DFT results

## Cd4Se2Te3Zn (11-20) surface in No. 160, 4.4 Å film
GGA-PBEsol results
surface energy: 0.24 J/m²